When ligand loss from Ru(acac)(CH3C(O)CHC(CH2)O)* to give Ru(acac)* and CH3C(O)CHC(CH2)O* on Ru(10-15) (acac: acetylacetonate) is calculated with harmonic transition-state theory on RPBE//rev-vdW-DF2, the log10(k_f/s⁻¹) at 200 °C is 1.2, the log10(k_f/s⁻¹) at 300 °C is 3.4, the log10(k_f/s⁻¹) at 400 °C is 4.9 and the log10 of the reverse rate constant in s⁻¹ at 300 °C, per site at unit coverages is 2.9.
When H loss from cyclo[CCH(O)CHCH2CHCH]* to the surface, giving cyclo[CCH(O)CHCHCHCH]* + H*, on Ir(211) is calculated with harmonic transition-state theory on rev-vdW-DF2 (remark: this method missed its lab check on barriers), the log10(k_f/s⁻¹) at 200 °C is 8.3, the log10(k_f/s⁻¹) at 300 °C is 9.3, the log10(k_f/s⁻¹) at 400 °C is 9.9 and the log10 of the reverse rate constant in s⁻¹ at 300 °C, per site at unit coverages is 4.2.
We ran harmonic transition-state theory on r2SCAN+rVV10//rev-vdW-DF2 on the elementary step *AlF + *H → *Al + *HF over Mo(321) (remark: the same calculation in rev-vdW-DF2 missed its lab check on barriers) and found that its log10 of the site-normalized forward rate constant in s⁻¹ at unit coverages, 200 °C is -13.2, its log10 of the site-normalized forward rate constant in s⁻¹ at unit coverages, 300 °C is -8.6, its log10 of the site-normalized forward rate constant in s⁻¹ at unit coverages, 400 °C is -5.3 and its log10 of the reverse rate constant in s⁻¹ at 300 °C, per site at unit coverages is 9.7.
We ran harmonic transition-state theory on r2SCAN+rVV10//rev-vdW-DF2 on the Langmuir–Hinshelwood step Al(CH3)3* + RhCl(CO)2* → Al(CH3)3Cl* + Rh(CO)2* on Rh(111) (remark: the same calculation in rev-vdW-DF2 missed its lab check on barriers; only an estimate, as no saddle converged; the slab's lower magnetic state isn't used) and found that its log10 of the site-normalized forward rate constant in s⁻¹ at unit coverages, 200 °C is -0.2, its log10 of the site-normalized forward rate constant in s⁻¹ at unit coverages, 300 °C is 2.2 and its log10 of the site-normalized forward rate constant in s⁻¹ at unit coverages, 400 °C is 3.9.
When the dissociation of adsorbed Al(N(CH3)2)2Cl into adsorbed Al(N(CH3)2)Cl and N(CH3)2 on Al/Rh-terminated RhAl(110) is calculated with harmonic transition-state theory on optB88-vdW//rev-vdW-DF2 (remark: the same calculation in rev-vdW-DF2 missed its lab check on barriers), the log10(k_f/s⁻¹) at 200 °C is 6.1, the log10(k_f/s⁻¹) at 300 °C is 7.4, the log10(k_f/s⁻¹) at 400 °C is 8.3, the log10 of the reverse rate constant in s⁻¹ at 300 °C, per site at unit coverages is 8.8 and the base-10 logarithm of the reactive sticking coefficient at 300 °C is 0.0.
When Sc(C2H5)I2* dissociation to Sc(C2H4)I2* + H* on the Al3Sc(111) surface exposing both Al and Sc is calculated with harmonic transition-state theory on optB88-vdW//rev-vdW-DF2 (remark: the same calculation in rev-vdW-DF2 missed its lab check on barriers; the barrier may be too low, as DFT didn't follow the whole path), the log10(k_f/s⁻¹) at 200 °C is 5.8, the log10(k_f/s⁻¹) at 300 °C is 7.1, the log10(k_f/s⁻¹) at 400 °C is 8.0 and the log10 of the reverse rate constant in s⁻¹ at 300 °C, per site at unit coverages is 7.7.
When CO2* → CO* + O* on the Si-terminated CoSi2(111) surface is calculated with harmonic transition-state theory on r2SCAN+rVV10//rev-vdW-DF2 (remark: the same calculation in rev-vdW-DF2 missed its lab check on barriers; the barrier may be too low, as DFT didn't follow the whole path), the log10(k_f/s⁻¹) at 200 °C is 4.2, the log10(k_f/s⁻¹) at 300 °C is 5.9, the log10(k_f/s⁻¹) at 400 °C is 7.1, the log10 of the reverse rate constant in s⁻¹ at 300 °C, per site at unit coverages is 2.7 and the base-10 logarithm of the reactive sticking coefficient at 300 °C is -3.1.
When CH2NH* dissociation to CH2N* + H* on the TiN(100) surface exposing both N and Ti is calculated with harmonic transition-state theory on r2SCAN+rVV10//rev-vdW-DF2 (remark: the same calculation in rev-vdW-DF2 missed its lab check on barriers), the log10(k_f/s⁻¹) at 200 °C is 2.5, the log10(k_f/s⁻¹) at 300 °C is 4.3, the log10(k_f/s⁻¹) at 400 °C is 5.6, the log10 of the reverse rate constant in s⁻¹ at 300 °C, per site at unit coverages is 6.7 and the base-10 logarithm of the reactive sticking coefficient at 300 °C is -2.6.
When hydrogen loss from adsorbed Mo(OH)Cl4 (Mo(OH)Cl4* → MoOCl4* + H*) on the Mo/Si-terminated (110) slab of tetragonal MoSi2 is calculated with harmonic transition-state theory on r2SCAN+rVV10//rev-vdW-DF2 (remark: the same calculation in rev-vdW-DF2 missed its lab check on barriers), the log10(k_f/s⁻¹) at 200 °C is -2.3, the log10(k_f/s⁻¹) at 300 °C is 0.4, the log10(k_f/s⁻¹) at 400 °C is 2.2 and the log10 of the reverse rate constant in s⁻¹ at 300 °C, per site at unit coverages is 1.6.